Computed values

Crystal; Space group; Case; Theory; Remark; Result
wurtzite GaN; P63mc; P on N's site next to interstitial F, net spin 0 μB at charge +3 and 1 μB at charge +2, in a metastable form at charge +3; DD-r2SCAN; "it has rearranged away from the named sites; one charge is never the lowest (negative U); such values missed their lab check"; "Franck–Condon energy EFC in final charge state +3, from the ground-state geometry of initial charge state +2 0.55 eV; Huang–Rhys factor in charge state +3, starting from the geometry of charge state +2 21; energy of the effective phonon mode at charge +3, 1D configuration coordinate for the +3/+2 transition 21 meV; Franck–Condon energy EFC in final charge state +2, from the ground-state geometry of initial charge state +3 0.71 eV; Huang–Rhys factor in charge state +2, starting from the geometry of charge state +3 24; energy of the effective phonon mode at charge +2, 1D configuration coordinate for the +3/+2 transition 25 meV"
α-Al2O3; -; Ni interstitial defect, net spin 1 μB at charge +1 and 0 μB at charge 0; DD-r2SCAN; such values missed their lab check; "Franck–Condon energy EFC in final charge state +1, from the ground-state geometry of initial charge state 0 2.52 eV; Franck–Condon energy EFC in final charge state 0, from the ground-state geometry of initial charge state +1 2.04 eV"
Si; -; pair made of a substitutional Te impurity and an O interstitial defect, net spin 1 μB at charge +1 and 0 μB at charge 0; r²SCAN; "depends on the cell's size; such values missed their lab check"; "Franck–Condon energy EFC in final charge state +1, from the ground-state geometry of initial charge state 0 0.01 eV; Huang–Rhys factor in charge state +1, starting from the geometry of charge state 0 0.46; energy of the effective phonon mode at charge +1, 1D configuration coordinate for the +1/0 transition 22 meV; Franck–Condon energy EFC in final charge state 0, from the ground-state geometry of initial charge state +1 0.01 eV; Huang–Rhys factor in charge state 0, starting from the geometry of charge state +1 0.44; energy of the effective phonon mode at charge 0, 1D configuration coordinate for the +1/0 transition 21 meV"